Simulation summary

unsupported 4-cation-layer (100) slab cleaved from ferroelectric o-Hf₀.₅Zr₀.₅O₂ (Pca21), c-axis polarization, alternating hafnium and zirconium planes, uncovered surfaces | one-shot HSE06 on r²SCAN+rVV10 orbitals and geometries (remark: not checked against measurements) | bulk energy of the parent phase with respect to monoclinic P21/c bulk 66.1 meV per cation
free-standing (100) slab of tetragonal (P42/nmc) ZrO₂ with 10 cation layers, indexed with a = 3.6 Å, b = 3.6 Å, c = 5.2 Å, no adsorbates | PBEsol on r²SCAN+rVV10 geometries (remark: not checked against measurements) | bulk energy of the parent phase with respect to monoclinic P21/c bulk 78.7 meV per cation
a free-standing (111) film of 3 cation layers cut from non-polar orthorhombic (Pbcn) HfO2, indexed on a 4.9 × 5.7 × 5.2 Å cell, bare | one-shot HSE06 on r²SCAN+rVV10 orbitals and geometries (remark: not checked against measurements) | bulk energy of the parent phase with respect to monoclinic P21/c bulk 65.4 meV per cation